DFT results

crystal & symmetry & case & functional & remark & highest optical phonon frequency at Γ [cm-1] \\
\hline
Zr4Si3Ge & P2/m & - & PET-OMat-S (machine-learned potential) & without LO-TO splitting & 355 \\
Cd3SSeTe & P3m1, #156 & (0001) biaxial strain, ε = -1.5% & PET-OMat-S (machine-learned potential) & without LO-TO splitting & 258 \\
InGaSeTe & R3m & -3% biaxial strain in the (0001) plane & LDA & without LO-TO splitting & 267 \\
ordered Sn0.125Si0.875 & Amm2, #38 & - & r2SCAN & without LO-TO splitting & 495 \\
ordered Ga0.5Al0.5P & R3m, #160 & - & GFN1-xTB (tight binding) & without LO-TO splitting & 396 \\
Al2AsN & P4/mmm, #123 & -4.5% [100] uniaxial strain, lateral dimensions fixed & PBE+D3(BJ) & without LO-TO splitting & 492 \\
ScGa2AlO6 & Cm, #8 & - & SevenNet-l3i5 (machine-learned potential) & without LO-TO splitting & 746 \\
ScGa2N3 & P3m1 & on the lattice of ScIn2N3 & PBEsol & without LO-TO splitting & 540 \\